According to Boltzmann equation in PET-MAD, on a structure that the potential relaxed and DFT didn't, CaCu2SnO4 (C2/m) (temperature: 300) has an average κL at 300 K (MLIP, BTE) of 14.02 W m⁻¹ K⁻¹, an isotopically pure mean κL at 300 K (MLIP, BTE) of 14.35 W m⁻¹ K⁻¹, an average phonon linewidth as a percentage of frequency at 300 K from a BTE calculation with a machine learning potential (MLP) of 1.60 %, a ratio of coherences' conductivity κC to total lattice thermal conductivity at 300 K (Boltzmann equation, machine-learned force field) of 1.00 %, a relative contribution of four-phonon processes to the scattering of heat-carrying modes at 300 K, from the Boltzmann transport equation with a machine-learned potential of 14.0 % and a mean free path above which phonons carry half of the heat at 300 K (Boltzmann transport, machine-learned potential) of 93.0 nm.
According to Boltzmann equation in PET-MAD, on a structure that the potential relaxed and DFT didn't, HfZr2GeO8 (I-4) (temperature: 300) has an average κL at 300 K (MLIP, BTE) of 3.21 W m⁻¹ K⁻¹, a κL along the highest-κL direction (BTE, MLIP, 300 K) of 3.71 W m⁻¹ K⁻¹, a κL along the lowest-κ direction at 300 K (MLIP, BTE) of 2.21 W m⁻¹ K⁻¹, a max-to-min anisotropy ratio of the phonon thermal conductivity at 300 K from BTE calculations with a machine-learned force field of 1.68, an isotopically pure mean κL at 300 K (MLIP, BTE) of 3.22 W m⁻¹ K⁻¹ and an average phonon linewidth as a percentage of frequency at 300 K from a BTE calculation with a machine learning potential (MLP) of 2.66 %.